Simulation summary

At the PBE+D4 level, the (110) facet of calcium sulfate (CaSO4) (space group #216) (film thickness 9.0 Å) shows an ionization potential of 6.6 eV.
At the PBE level, the (11-20) surface of InAlPAs (space group R3m) (8.2 Å film) shows an ionization potential of 5.3 eV.
At the HSE06@PBE level, the (001) surface of YNbO4 (space group P2/c) (5.3 Å film) shows an ionization potential of 8.5 eV.
At the PBEsol level, the (111) facet of silicon-I (12.6 Å slab, dangling bonds saturated with H) shows an ionization potential of 4.7 eV.